Calculated properties

At the r2SCAN level, diffusion of the pair of substitutional Co and a vacancy on Si sites along the (114)[1-10] symmetric tilt grain boundary in C11b MoSi2 (remark: not checked against measurements) shows a migration barrier (along [1-10]) of 1.96 eV and a migration barrier in the easiest direction minus the bulk's of 1.28 eV.
According to ωB97M-V//r²SCAN+rVV10, SiH2(NHtBu)2 adsorbed on bare β-Si3N4(0001) (coverage 0.67 per nm², reacted: split into SiC8H19N2 (on N and Si), H (on Si) and 2 × H (on N), 1 Si-H and 2 N-H bonds opened) (remark: not checked against measurements; the surface is metastable, as it has a lower form; other products may be lower) has a reactive adsorption energy from the gas (negative if exothermic) of -7.25 eV.
According to RPBE on r²SCAN geometries, vacancy-mediated migration of Be in MoN (Pnma) (Mo-site substitution plus Mo vacancy, b < c < a cell convention) (remark: not checked against measurements; the perfect host can distort, which makes this less sure; a structure wasn't relaxed in its final electronic state; activation energies built on it missed their lab check) has a migration barrier (along [010]) of 2.92 eV, a upper bound on the migration barrier (in all three dimensions) of 3.20 eV and a top of the highest hop in which the guest moves (above the lowest guest-vacancy pair) of 2.92 eV.
At the PBEsol ΔSCF on r²SCAN+rVV10 geometries level, an N atom (bonded to 2 C and Zr; N-C 1.45 Å, N-Zr 2.06 Å) of intact adsorbed Zr(NEtMe)4 on uncovered (111) face of copper (adsorbed at a surface density of 0.67 × 10¹⁴ per cm²) (remark: its lab check passed, but had no case like this) shows a core-level N 1s binding energy (from the Fermi level, calibrated to one measured line) of 397.96 eV.
At the ωB97M-V//ωB97X-D3(BJ) level, the gas-phase dissociation Ag(MeCp)⁺ → Ag⁺ + MeCp (remark: not checked against measurements; unsure, as CCSD(T) disagrees) shows a dissociation energy at 0 K of 1.91 eV.
At the r2SCAN level, W on Ga's site in zinc-blende GaAs (F-43m) (neutral, 1 unpaired electron) (remark: rough, as the forces aren't linear in the displacement; the force constants are rough; sensitive to a small gap between the defect's levels) shows an on-site force constant of W (softest direction) of 18.4 eV/Å², an on-site force constant of W (intermediate direction) of 18.5 eV/Å² and an on-site force constant of W (stiffest direction) of 18.5 eV/Å².
According to RPBE, Pd2Si (P-62m) (Fe2P-type, uniaxial tension along [0001], other stress components relaxed) (remark: past the first instability in r2SCAN) has a true tensile stress (at 27.5% tensile strain) of 18.2 GPa, a true tensile stress (at 30% tensile strain) of 19.0 GPa, a true tensile stress (at 32.5% tensile strain) of 19.5 GPa, a true tensile stress (at 35% tensile strain) of 20.0 GPa, a true tensile stress (at 37.5% tensile strain) of 20.2 GPa and a true tensile stress (at 40% tensile strain) of 20.4 GPa.
At the r²SCAN+rVV10 level, RuAl(110) slab, initially bare, with Cl surface coverage of 16.0 atoms per square nanometre (1.00 nm² supercell) (remark: a rebuilt layer, which a real surface needn't reach; r2SCAN+rVV10's magnetism here may be an artefact) shows a number of broken back bonds in the cell of 33.
According to ωB97M-V/SMD//B3LYP-D4, the aqueous cleavage of the Hf-O bond of Hf(OSiH3)2(OH)-OSiH3 (a cluster model of a silicate of Hf) by OH⁻ (3 further explicit waters, etchant at 1 mol/L, hydrolysis) (remark: this method missed its lab check; includes the metal's uptake of water; the metal may hold too few waters; forms with a further bridge, which can be much lower, were left out) has a Gibbs energy of the reactant complex relative to the separated reactants (25 °C) of -87.8 kJ/mol, a Gibbs energy of the transition state relative to the separated reactants (Hf-O breaks, 25 °C) of -26.6 kJ/mol and a Gibbs energy of the product complex relative to the separated reactants (25 °C) of -60.3 kJ/mol.
At the transition-state theory on rev-vdW-DF2//r²SCAN+rVV10 level, the ligand transfer Cl* + H(Me2amd) → Me2amd* + HCl (Me2amd = N,N'-dimethylacetamidinate), which hands Me2amd to the added Co atom (originally bonded to 4 Cl) on (10-14) CoCl2 with one additional CoCl2 unit (1.49 nm² supercell) (remark: r2SCAN+rVV10 missed its lab check on barriers) shows a log10 of the rate constant of crossing the barrier in s⁻¹ (from the adsorbed state, 150 °C) of -2.7, a log10 of the rate constant of crossing the barrier in s⁻¹ (from the adsorbed state, 250 °C) of 0.6 and a log10 of the rate constant of crossing the barrier in s⁻¹ (from the adsorbed state, 350 °C) of 2.8.
According to r2SCAN, an O atom (bonded to 2 In and 2 Zn; 2.98 Å from the defect) at an O vacancy holding one H (charge +1; as H on metal; the missing O was bonded to 1 In and 2 Zn; nearest metals Zn at 1.9 Å, Zn at 2.0 Å, In at 2.3 Å, Zn at 2.8 Å and Zn at 3.1 Å) in In-Ga-Zn oxide (amorphous, 5:1:6 metal atomic ratio) (remark: not checked against measurements; a learned potential made the glass; includes a lasting rearrangement of the glass; without the cell's charged background, about 0.2 eV higher per unit of positive charge; with the core hole its sign may differ) has an initial-state O 1s binding-energy shift (relative to its element's mean in the defect-free film) of 0.16 eV and an initial-state O 1s binding-energy shift (relative to the same atom without the defect) of 0.12 eV.
At the r²SCAN with a full core hole level, the mean spectrum of 8 random O atoms in In-Ga-Zn oxide (amorphous, 1:1:2 metal atomic ratio) (sample 5, generated by quenching, no defect introduced, smeared by 1 eV, energy axis anchored to the peak position measured for ZnO) (remark: such values missed their lab check; a learned potential made the glass) shows an onset of the O K-edge absorption (where the cross-section reaches 0.25 Mb) of 532.28 eV, a centroid of the O K-edge absorption (over 528 to 548 eV) of 538.50 eV and a peak energy of the O K-edge absorption (the only peak) of 534.8 eV.
According to r²SCAN+rVV10, the reaction Si-N + CH3OH → Si-OCH3 + H-N of one molecule with one Si-N bond in SiBCN glass (H atomic fraction 8%, model stoichiometry Si28B24N54C8H10) (attack at the Si of one SiN4 unit, 1.79 Å bond taken as typical, leaving N shared by 3 Si at 114° and 132° to this bond) (remark: this method missed its lab check on reaction energies; the glass is a bond-switching model; other bonds change too; this glass's gap and easiest reactions may be those of defects; the attacked bond doesn't fully break) has a reaction energy (from the free gas and the empty glass, negative if favourable) of 1.70 eV.
At the rev-vdW-DF2 level, the band of the antisymmetric deformation of CH3 bonded to Si (6 modes per cell) at the reacting site before the step O-SiMe3* + SiH2(NEt2)2 → O-SiH2(NEt2)* + SiMe3(NEt2) (earlier: SiMe3(NMe2) binds at O-H and loses NMe2 as HNMe2) on α-cristobalite SiO2(101) surface with 4.9 single silanol groups per nm² (1.6 nm² surface cell) (remark: not checked against measurements) shows an infrared intensity (per cell, field normal to the surface) of 8.1 km/mol.
According to binary-encounter-Bethe (BEB) theory on G0W0 levels//ωB97X-D3(BJ), gaseous SiI(OMe)2 (name: iododimethoxosilicon) (remark: this method missed its lab check) has a peak total electron-impact ionization cross section of 17.8 Å².
At the r²SCAN+rVV10 level, charge-compensated Al-doped HfO2, space group Pbcn (No. 60), 12.5% cation-site doping, 3.12% of O sites vacant (in-plane lattice fixed to the polar phase's (001) plane at 0% biaxial strain, most stable orientation of this phase, one Hf28Al4O62 special quasirandom structure) (remark: not checked against measurements) shows a calculated band gap (counting any defect levels) of 4.5 eV.
At the HSE06 level, an interface-adjacent O vacancy for o-Hf0.5Zr0.5O2(100) on a-Al2O3 (interface 2, depth 2.9 Å into a-Al2O3, 3 aluminum neighbors) (remark: one site in one model; one charge is only metastable; the glass itself may hold the carrier; a lower structure may be missing; this method missed its lab check) shows a transition level above valence band of orthorhombic Hf0.5Zr0.5O2 (+2/+1) of 5.62 eV, a transition level below conduction band of orthorhombic Hf0.5Zr0.5O2 (+2/+1) of -0.05 eV, a transition level above valence band of amorphous Al2O3 (+2/+1) of 5.25 eV and a transition level below conduction band of amorphous Al2O3 (+2/+1) of 0.19 eV.
According to r²SCAN on HSE06 geometries, Zr on Y's site next to interstitial O in cubic Y2O3 (Ia-3) (charge 0, spin 1/2, on the Y site with 6 O at a mean 2.28 Å, about C1 symmetry, nucleus: Y with 7 O at 2.24 to 2.48 Å, 2.3 Å from the atom with the most spin) (remark: this charge is never the stable one; the isotropic part lacks core polarization) has an isotropic ⁸⁹Y hyperfine coupling a of 5.75 MHz and an axial ⁸⁹Y hyperfine coupling b (A∥ = a + 2b) of -0.71 MHz.
At the r²SCAN with HSE06 band edges level, Fe on In's site in InAl3P4 (P-43m) (an ordered alloy) (remark: this method missed its lab check) shows a highest stable charge of 0.00 e and a lowest stable charge of -1 e.
At the LAK ΔSCF on r²SCAN geometries level, a Zn atom (neighbours O at 1.99, 2.01 and 2.03 Å; H at 1.66 Å; nearest metal Zn at 2.77 Å; 1.66 Å from the defect) at an O vacancy with one H 4.1 Å away (charge -1; as H on metal; the missing O was bonded to 2 In and 2 Zn; the metals nearest to the vacant site are Zn at 1.6 Å, In at 1.8 Å, In at 2.5 Å, In at 3.1 Å and Zn at 3.3 Å) in amorphous In-Zn oxide (In:Zn = 1:1) (remark: not checked against measurements; a learned potential made the glass; metals trap two of the electrons, and in HSE06 such forms are almost never as stable as charge +1; without the cell's charged background, about 0.2 eV higher per unit of positive charge) shows a core-level Zn 2p binding-energy shift (relative to its element's mean in the defect-free film) of 0.34 eV.
At the LAK on r²SCAN geometries level, the metal with the most spin at an O vacancy holding one H (charge 0; with one electron trapped on metals) in amorphous gallium zinc oxide with an atomic Ga:Zn ratio of 1:1 (remark: not checked against measurements; a learned potential made the glass; the isotropic part lacks core polarization; such forms are almost never the stable ones; some sites may ionize in a larger cell) shows an isotropic ⁶⁹Ga hyperfine coupling (mean over 24 sites where that is Ga) of 2421 MHz, an isotropic ⁶⁹Ga hyperfine coupling (lowest of 24 sites where that is Ga) of 687 MHz, an isotropic ⁶⁹Ga hyperfine coupling (highest of 24 sites where that is Ga) of 4533 MHz and a scatter (1σ) of the isotropic ⁶⁹Ga hyperfine coupling (over 24 sites where that is Ga) of 1022 MHz.
According to PBEsol on r²SCAN geometries, vacancy-mediated migration of Os in WSi2 (I4/mmm) (on the W sublattice, in a pair with one W vacancy) (remark: the same calculation in r2SCAN missed its lab check; may not be converged with the cell's size; an upper bound) has an activation energy of diffusion at a fixed vacancy concentration of 6.57 eV.
According to r²SCAN+rVV10//rev-vdW-DF2, SiH4(ads) → SiH3(ads) + H(ads) over EtCp-precovered (1.9 per nm²) Co/Si-terminated CoSi(100) (supercell area of 1.56 nm²) (remark: the same calculation in rev-vdW-DF2 missed its lab check on clean surfaces' barriers; the saddle has no imaginary mode on a rigid slab; the saddle is mainly another motion than the bond's breaking; the slab's lower magnetic state isn't used) has a reverse activation barrier from the separately adsorbed products of 0.59 eV and an energy of the transition state relative to the gas-phase reactant of -1.25 eV.
According to LAK on r²SCAN geometries, a Ga atom (bonded to 4 O; 3.73 Å from the defect) at an O vacancy with one H 3.0 Å away (charge -1; as H on metal; the missing O was bonded to 3 Ga; the metals nearest to the vacant site are Ga at 1.5 Å, Ga at 1.8 Å, Ga at 2.3 Å, Ga at 3.2 Å and Ga at 3.5 Å) in glassy Ga2O3 (remark: such values missed their lab check; a learned potential made the glass; metals trap two of the electrons) has a quadrupole coupling C_Q of ⁷¹Ga of -22.7 MHz.